| Compound | Space group | Case | Method | κ_lat (a axis) [W/m·K] | κ_ph ∥ b [W/m·K] | Lattice thermal conductivity κ_l in the c direction [W/m·K] |
|---|---|---|---|---|---|---|
| LaAl3(BO3)4 | R32 | at 300 K | r2SCAN | 10 | 10 | 9.4 |